Calculated properties

formula	space group	case	functional	remark	top zone-centre optical mode [cm⁻¹]
Ba2ZrPbO6	Fm-3m	-	MACE-MPA-0 (machine-learned potential)	without LO-TO splitting	712
K2ReF4Cl2	P4/mmm	-	DFT-PBE	without LO-TO splitting	561
LaH2F	P6/mmm	-	DFT-PBEsol	without LO-TO splitting	1122
ordered Cd0.5Zn0.5Se	Pmc2_1	on the lattice of CdZnS2	Stillinger-Weber (force field)	without LO-TO splitting	358